Calculated properties

* HfS3SeTi [No. 6]: r2SCAN+D3(BJ) cell length a 5.877 Å, unit cell dimension b 3.549 Å, lattice parameter c 6.144 Å, D_calc 5.202 g/cm³, avg. NN distance rNN 2.474 Å, mean interatomic distance between titanium and its 6 nearest neighbouring atoms 2.466 Å
* Co7Ge6Zr4 [No. 229]: DFT (r2SCAN) cell length a 7.825 Å
* Ta2W [No. 139]: DFT (r2SCAN) cell length a 3.243 Å, lattice parameter c 9.825 Å, D_calc 17.54 g/cm³, avg. NN distance rNN 2.783 Å, minimum distance between any two atoms 2.783 Å
* BiO7Y3 [No. 2]: hybrid DFT (HSE06) cell length a 6.469 Å, unit cell dimension b 6.472 Å, lattice parameter c 7.626 Å